Computed values

When Sn replacing Bi in Ti2Bi (#139) (1 in every 10 substituted) is calculated with r2SCAN+SOC (remark: doubtful: it includes the strain energy of another functional's geometry), the substitution energy is -0.40 eV. When YSc3Ni4(10-10) (#166) (6.4 Å thick film) is calculated with HSE06, the calculated band gap Eg is 0.00 eV. When HfNb2AlC2 (#194) is calculated with HSE06, the density of states within about 0.4 eV of the Fermi energy is 0.241 states/eV per atom, the modulus of rigidity (Hill average) is 147.8 GPa, the Hill Young's modulus EH is 358.1 GPa, the elastic modulus C11 is 406.8 GPa, the elastic modulus C12 is 103.1 GPa and the elastic modulus C13 is 123.1 GPa. When Hf replacing Sc (site 2 of 5) in scandium(III) telluride (Sc2Te3) (#2) (1 in every 16 substituted) is calculated with HSE06, the calculated width of the largest electronic gap close to EF is 0.708 eV and the calculated E_LUMO − E_HOMO is 0.000 eV.